Computed values

Task: estimate the DFT (r2SCAN) result for B10 Ba4 Br1 F2 Na1 O18 in P2$_1$/c.
Answer: r2SCAN gap without the coupling 5.46 eV

Q: What does DFT (r2SCAN) give for Ni3 Rh1 Y2 in R$\bar{3}$m?
A: The states at the Fermi level per eV per atom of its element (Y 4d) is 0.48, the states at the Fermi level per eV per atom of its element (Ni 3d) is 1.04 and the states at the Fermi level per eV per atom of its element (Rh 4d) is 0.84.

Task: estimate the DFT (r2SCAN) result for Al2 Sc5 Te2 in Cmce.
Answer: magnetic moment 0.19 μB per atom

Task: estimate the DFT (r2SCAN) result for B1 S4 Sc5 in I4/m.
Answer: elastic constant (C11) 207 GPa, elastic constant (C12) 50.2 GPa, elastic constant (C13) 36.8 GPa, elastic constant (C33) 256 GPa, elastic constant (C44) 63.4 GPa and elastic constant (C66) 71.3 GPa

Task: estimate the DFT (r2SCAN) result for Eu1 Ni2 Sb2 in I4/mmm.
Answer: mean Bader charge (Eu) 1.36 e, mean Bader charge (Ni) -0.27 e and mean Bader charge (Sb) -0.41 e

Q: What does r²SCAN+U give for CrNpF6 in C2/m?
A: The magnetic moment is 0.00 μB per atom.

Q: What does DFT (r2SCAN) give for Au1 In1 Y2 in P4/mmm?
A: The states at the Fermi level is 0.57 per eV per atom.

Q: What does hybrid DFT (HSE06) give for F8 Hg1 Na5 in I$\bar{4}$?
A: The sizes of the largest moments within atomic spheres (Hg) is 0.34 μB and the sizes of the largest moments within atomic spheres (F) is 0.17 μB.

Q: What does DFT (r2SCAN) give for Ni2ZnGe in P4/mmm?
A: The bulk modulus is 174 GPa.

Q: What does r²SCAN+rVV10 give for C$_{20}$H$_{12}$MnN$_2$O$_4$ in C2/c?
A: The electron mass (at 21° from the normal to the ab plane) is 4.2 m_e, the electron mass (at 5° from [10−1]) is 6.6 m_e and the electron mass (along b) is 18 m_e.

Q: What does r²SCAN+rVV10 give for CeCl3·7H2O in P-1?
A: The density is 2.37 g/cm³.
Experimentally, it has a density of 2.244 g/cm³ (X-ray density).

Q: What does r²SCAN+rVV10 give for RbLiCdTe2 in I-4m2?
A: The calculated least direct gap with spin-orbit coupling is 1.74 eV.

Task: estimate the hybrid DFT (HSE06) result for Bi1 Ga2 Mg1 O6 in C2/c.
Answer: calculated band gap 0.81 eV

Task: estimate the DFT (r2SCAN) result for S6 Y5 in C2/m.
Answer: colour CIELAB (L*) 50, colour CIELAB (a*) 43, colour CIELAB (b*) 34 and colour CIELAB (C*) 55

Q: What does DFT (r2SCAN) give for Sc6InGa5 in Immm?
A: The mean Bader basin volume (Sc) is 12.5 Å³, the mean Bader basin volume (In) is 27.9 Å³ and the mean Bader basin volume (Ga) is 25.7 Å³.

Q: What does DFT (r2SCAN) give for Eu2ThH8 in Immm?
A: The mean Bader basin volume (Eu) is 18.6 Å³, the mean Bader basin volume (Th) is 20.2 Å³ and the mean Bader basin volume (H) is 8.4 Å³.